DFT results

With DFT-r2SCAN, we obtain for an O atom (bonded to 3 In and 1 Zn; 3.35 Å from the defect) at interstitial H (charge +1; as a hydroxyl; nearest metals In at 2.5 Å, In at 2.6 Å, In at 2.9 Å, In at 3.2 Å and Zn at 3.2 Å) in a-InZnO (In:Zn = 1:1) (remark: not checked against measurements; a learned potential made the glass; includes a lasting rearrangement of the glass; without the cell's charged background, about 0.2 eV higher per unit of positive charge; with the core hole its sign may differ) an O 1s binding energy shift in the initial-state approximation, relative to the O mean in the pristine film of 0.21 eV and an O 1s binding energy shift in the initial-state approximation, relative to the same atom without the defect of -0.03 eV. Calculations on the (111) face of rhodium with one zinc atom incorporated substitutionally in its first atomic layer with rev-vdW-DF2 (remark: this method missed its lab check on pure metals) yield a substitution energy of Zn for Rh relative to bulk Zn and bulk Rh of -1.01 eV and a segregation energy E_seg with respect to the same type of site at a depth of 4.3 Å (negative if this site is favoured) of -0.77 eV. Calculations on an N atom (bonded to 3 H, and to Ru of the surface) of intact adsorbed NH3 on pristine RuAl (110) facet (coverage = 1.00/nm2) with RPBE ΔSCF on r2SCAN+rVV10 geometries (remark: not checked against measurements) yield a N 1s binding energy shift relative to N bonded to 3 H in gas-phase NH3, with the work function of the adsorbate-free surface added of -0.74 eV. Calculations on the reaction O-H* + ZrCp(NMe2)3 → O-Zr(C5H5)(NMe2)2* + HNMe2 (ZrCp(NMe2)3 = (cyclopentadienyl)tris(dimethylamido)zirconium) on a-HfO2 (6.7 OH/nm²) (1.19 nm² periodic slab model) with optB88-vdW//r2SCAN+rVV10 (remark: not checked against measurements; one patch of a glass that a learned potential made) yield an energy of the adsorbed products relative to the separated reactants of -1.60 eV, a reaction energy to the fully separated products, referenced to the separated reactants of -1.12 eV, a ΔE, separated reactants → separated products, annealed surface of -1.21 eV and a by-product desorption energy of 0.48 eV. With rev-vdW-DF2//r2SCAN+rVV10, we obtain for the reaction Hhfac → hfac* + H* (by O-H scission; Hhfac = hexafluoroacetylacetone (enol)) on bare (0001) face of ruthenium (1.01 nm² periodic slab model) (remark: not checked against measurements) a reaction energy to the adsorbed products relative to the separated reactants (annealed surface) of -2.55 eV. Calculations on LuAgSn in P63mc (r2SCAN-optimized geometry) with HSE06 + Boltzmann transport with a constant mean free path (remark: not checked against measurements) yield a three-axis average of the transverse orbital MR at a field-mean free path product of 100 T nm of 1.0 %, a three-axis average of the transverse orbital MR at a field-mean free path product of 1000 T nm of 71 %, a relative resistivity change from orbital motion in a longitudinal magnetic field, averaged over three axes at Bℓ = 100 T nm of 0.15 % and a relative resistivity change from orbital motion in a longitudinal magnetic field, averaged over three axes at Bℓ = 1000 T nm of 5.1 %. With r2SCAN on HSE06 geometries, we obtain for a P atom occupying an Al lattice site in wurtzite AlN (charge -1, spin 1/2, about Cs symmetry, nucleus: Al with 4 N at 1.88 to 1.90 Å, 5.03 Å from the atom with the most spin, mean of 2 alike) (remark: this charge is never the stable one; the isotropic part lacks core polarization) a ²⁷Al isotropic hyperfine coupling constant of 10.5 MHz and an axial part b of the aluminum-27 hyperfine interaction (A∥ = A_iso + 2b) of 0.70 MHz. Calculations on D019 Al3Y(0001) under a thin melt-quenched SiO2 layer (layer of 39 atoms per nm², mean of 2 samples, 137 Å² surface cell) with LAK + Boltzmann transport (remark: the same calculation in r2SCAN missed its lab check on pure metals; a learned potential made the layer) yield a surface diffuseness 1 − p (0 = fully specular) of 0.730 and a resistivity increase due to surface scattering times film thickness, per surface, for thick films of 41.88 μΩ cm nm. With CCSD(T)//ωB97X-D3(BJ), we obtain for electron-impact ion-pair formation from gas-phase IrCl(CO)3 producing IrCl(CO)2⁻ and CO⁺ (remark: not checked against measurements) a thermodynamic energy threshold E_thr at 0 K of 13.33 eV. With ωB97M-V//ωB97X-D3(BJ), we obtain for the gas-phase dissociative ionization e⁻ + nacnac → CH3NC(CH3)CHCCH3⁺ (rearranged) + NMe + 2 e⁻ (parent molecule: the neutral radical of the N,N'-dimethyl-2,4-pentanediiminato ligand) (remark: not checked against measurements) a thermodynamic energy threshold E_thr at 0 K of 9.19 eV. Calculations on isolated Mg atom on defective free-standing ML 1H-NbS2 (one V_S, upper S sublayer) (landing site when arriving from above) with rev-vdW-DF2 (remark: the same calculation in r2SCAN+rVV10 missed its lab check) yield a z − z_mid, with z_mid the mid-plane of the sheet of 2.28 Å. With DD-PBE0 + transition-state theory with r2SCAN prefactors, we obtain for V_O in a-InGaZnO4 (cooling rate 270 K/ps) (model 5 (168 atoms/cell)) (remark: a learned potential made the glass; not checked against measurements; corrected for the glass's own relaxation; a lower path may be missing) a log10 D (cm²/s) at 100 °C, q = +2 of -15.6, a log10 D (cm²/s) at 200 °C, q = +2 of -12.9, a log10 D (cm²/s) at 300 °C, q = +2 of -11.1 and a log10 D (cm²/s) at 400 °C, q = +2 of -9.9. Calculations on interstitial Pt in Pt2Si in I4/mmm (in an interstitial hole (non-split), lowest formation energy among the sites found) with r2SCAN + dilute-defect thermodynamics with r2SCAN vibrations (remark: not checked against measurements) yield a log10 c_eq (per lattice site) at 400 °C, stoichiometric composition of -18.8, a log10 of the equilibrium defect concentration per lattice site at 400 °C with 0.2 at.% excess Pt of -15.4 and a log10 of the equilibrium defect concentration per lattice site at 400 °C with 0.2 at.% excess Si of -24.8. With r2SCAN-D4//ωB97X-D3(BJ), we obtain for the gas-phase dissociative electron attachment e⁻ + CuCp(SMe2) → Cu(SMe2)⁻ (as loosely held pieces) + Cp (remark: not checked against measurements; a ground state's spin is unsure) a thermodynamic energy threshold E_thr at 0 K of 2.66 eV. Calculations on CH3CCH* → CH2CCH* + H* on the Al-terminated θ-CuAl2(001) surface with RPBE//rev-vdW-DF2 yield an activation energy from the adsorbed reactant of 1.25 eV and an E_TS relative to the gas-phase reactant of -0.33 eV. With B2GP-PLYP-D3(BJ)//ωB97X-D3(BJ), we obtain for gaseous SiF3(NHtBu) (name: (tert-butylamino)trifluorosilane) (remark: not checked against measurements) a first vertical ionization energy of 9.85 eV and an adiabatic IE of 9.21 eV. With r2SCAN+rVV10, we obtain for wurtzite AlN:C,O (4.17% C and 4.17% O on an anion-site basis) (Al48C2N44O2 cell at its equilibrium lattice parameters) (remark: this method missed its lab check) a square of the thickness-mode electromechanical coupling factor k_t of 7.6 %. With HSE06-D3(BJ)//r2SCAN+rVV10, we obtain for bis(tert-butylimido)bis(dimethylamido)molybdenum adsorbed on a full inhibitor layer of acetic acid (bound by AcOH + OH* → C2H3O2* + H2O; 3.4 per nm²), less one molecule per cell, on a-SiO2 (4.1 OH/nm²) (1.45 nm² periodic slab model) (remark: not checked against measurements; one patch of a glass that a learned potential made; the slab has a lower form) a molecular ΔE_ads (negative for binding) of -1.03 eV. Calculations on gaseous TiCl3(NCO)⁻ (doublet, anion of: trichloro(isocyanato)titanium) with ωB97X-D3(BJ) yield a q_Hirshfeld(Ti) of 0.36 e, a net charge on each Cl atom from Hirshfeld population analysis of -0.31 e, a Hirshfeld charge on the isocyanato ligand of -0.43 e, a Hirshfeld atomic spin population of titanium of 0.88, a Hirshfeld N_α − N_β for each Cl atom of 0.03 and a Hirshfeld spin population on the isocyanato ligand of 0.04. Calculations on a Br atom (bonded to 3 Cu of the surface) of adsorbed atomic Br on bare Cu(111) (coverage 1.14 per nm²) with RPBE ΔSCF on r2SCAN+rVV10 geometries (remark: not checked against measurements) yield a Br 3d5/2 binding energy shift relative to Br bonded to H in gas-phase HBr (work function of the adsorbate-free surface added) of -3.90 eV. With ωB97M-V//r2SCAN+rVV10, we obtain for the reaction Al* + 3 F* + en(g) → Al vacancy + AlF3(en)(g) (en = ethylenediamine) at a top Al atom (originally bonded to 5 F) on α-AlF3(01-12) at the pentacoordinated surface site (in-plane supercell area: 1.92 nm2) (remark: not checked against measurements) an overall ΔE per removed atom of 3.36 eV. Calculations on the gas-phase dissociative ionization e⁻ + Ta(NtBu)(NMe2)2 → Ta(NMe2)2⁺ + NtBu + 2 e⁻ with ωB97M-V//ωB97X-D3(BJ) (remark: not checked against measurements; a ground state's spin is unsure; spin-contaminated) yield a thermodynamic energy threshold E_thr at 0 K of 11.59 eV. With rev-vdW-DF2, we obtain for the reaction Ni(iPr-dad)* → Ni(CH3CH(CH3)NCHCHNC(CH3)CH3)* + H* on Ni/Si-terminated NiSi(111) (iPr-dad: 1,4-diisopropyl-1,4-diazabutadiene) (remark: this method puts whole depositions too far uphill) a reaction energy with each species adsorbed separately of -0.05 eV. Calculations on one H2 molecule in amorphous hydrogenated carbon (a-C:H) containing 36 at.% hydrogen (C96H54 model) (bottleneck site of one cell, centred 1.46 Å from the nearest atom of the original gas-free glass, encircled by 21 C ring atoms, nearest contact hydrogen to hydrogen at 1.82 Å) with r2SCAN+rVV10 (remark: the glass is a bond-switching model) yield a distance covered in the barrier-crossing hop of 5.1 Å, a largest net host-atom displacement for the hop across the barrier of 0.1 Å, an E_m of that single hop from its higher-energy site (coarser settings) of 0.63 eV and a single-jump E_a from the more stable side (coarser settings) of 0.79 eV. Calculations on amorphous gallium zinc oxide (5:1 Ga:Zn) with one O replaced by N (O site originally coordinated by two Ga at 1.80 and 1.83 Å and one Zn at 2.03 Å) with HISS (remark: a learned potential made the glass; not checked against measurements, and a related check on crystals missed; one site in one model) yield a (+1/−1) level's depth below the conduction band minimum of 1.86 eV and a (+1/−1) level relative to the valence band maximum of 2.59 eV. With HSE06 ΔSCF, we obtain for an N atom (bonded to 4 Ga at 1.89 to 2.05 Å; 4.7 Å from the defect's centre; 1.2 Å into the GaN from the interface at the N face (000-1) of GaN) at an N vacancy (charge +3; 5.9 Å into the GaN from the interface at the N face (000-1) of GaN) in a stack of SiO2/GaN (polar faces) (remark: atoms' shifts narrowly missed their lab check; one small model of the interface; not converged with the cell's size) a ΔBE(N 1s) vs. the interior average of defect-free GaN of 0.41 eV. Calculations on an In atom (neighbours O at 2.05, 2.15, 2.15, 2.18 and 2.25 Å; nearest metal Zn at 3.00 Å; 5.08 Å from the defect) at an O vacancy (charge +1; the missing O was bonded to 1 In, 1 Ga and 2 Zn; nearest metals Ga at 1.9 Å, Zn at 2.2 Å, Zn at 2.2 Å, In at 2.9 Å and Ga at 3.2 Å) in amorphous oxide with a metal composition of In:Ga:Zn = 4:2:3 with LAK on r2SCAN geometries (remark: a learned potential made the glass; this form is never the stable one in HSE06) yield a s-projected atomic spin population (PAW sphere) of 0.002 electrons, an atomic p spin population (PAW sphere) of 0.001 electrons and a net spin of d character in the atom's projector augmented-wave sphere of 0.000 electrons. With DFT-r2SCAN, we obtain for a (111) slab of ZrC in Fm-3m (C atom 1.94 Å below the top atom on the C termination, 16.3 Å thick (1×1) slab with opposite Zr and C terminations, cut between layers 1.36 Å apart and relaxed) (remark: may depend on the slab's thickness; r2SCAN probably overstates the clean faces' magnetism) an outward displacement from the ideal bulk position of -0.01 Å, a displacement parallel to the surface from the ideal bulk site of 0.02 Å, a net Bader charge of -0.88 e, a minimum C-C distance of 1.332 Å and a magnetic moment on the atom of 0.00 Bohr magnetons. Calculations on the reaction of the HF2⁻ anion with Si(OH)2F–OSiH3 (model compound for SiO2) that cleaves the Si–O linkage in water (associative attack at 1 molar etchant, with 3 more water molecules included explicitly) with ωB97M-V/SMD//B3LYP-D4 (remark: this method missed its lab check) yield a relative Gibbs energy of the pre-reactive complex (25 °C, separated reactants as zero) of 9.0 kJ/mol, an activation free energy from the separated reactants to the first transition state (Si–F bond formation) at 25 °C of 25.9 kJ/mol, a free energy of the adduct intermediate relative to the isolated reactants at 25 °C of 3.1 kJ/mol, a ΔG_TS2 (Si-O breaking + H transfer, T = 25 °C, relative to the free reactants) of 36.9 kJ/mol and a relative free energy of the product complex (PC) at 25 °C, with the sum of the isolated reactants set to zero of 9.8 kJ/mol. Calculations on the reaction Mo(C6H6)* → Mo(cyclo[CCHCHCHCHCH])* + H* on Si-terminated tetragonal MoSi2(112) precovered with 9.7 Si per nm² (periodic surface cell of 1.24 square nanometres) with RPBE//rev-vdW-DF2 (remark: the surface itself rearranges; the layer rearranges into a lower form than its reference; the layer has a lower arrangement that the search missed; the barrier may be far too high, as the path may not begin at the reactant's lowest pose; counts from the reactant's rearranged layer; the top may be too high, as its layer is in a higher form than the reactant's; the barrier may be too low, as DFT didn't follow the whole path) yield an activation energy from the adsorbed reactant of 1.59 eV and an E_TS − E(separately adsorbed products) of 1.47 eV. Calculations on the gas-phase reaction ReF → Re + F with a collision-limit estimate on ωB97M(2)//PBE0-D3(BJ) (remark: not checked against measurements; a ground state's spin is unsure) yield a log₁₀ of the upper-bound high-pressure-limit rate coefficient in s⁻¹ at 200 °C of -30.1, a log₁₀ of the upper-bound high-pressure-limit rate coefficient in s⁻¹ at 300 °C of -22.2 and a log₁₀ of the upper-bound high-pressure-limit rate coefficient in s⁻¹ at 400 °C of -16.7. Calculations on the gas-phase dissociative ionization e⁻ + NsBu2 → CH3CH2CH(CH3)NC(CH3)CH2CH3 + H⁺ + 2 e⁻ (parent molecule: di-sec-butylaminyl radical) with ωB97M-V//ωB97X-D3(BJ) (remark: not checked against measurements) yield a thermodynamic energy threshold E_thr at 0 K of 14.66 eV.